First-principles data

C (space group Fd-3m), Gd_{C}, charge -1
functional: DFT-r2SCAN
on-site force constant of Gd (in any direction): 38.9 eV/Å²

GaAs, Gd_{Ga}, neutral
functional: DFT-PBEsol
remark: from a small supercell, whose images affect the defect strongly
on-site force constant of Gd (in any direction): 10.1 eV/Å²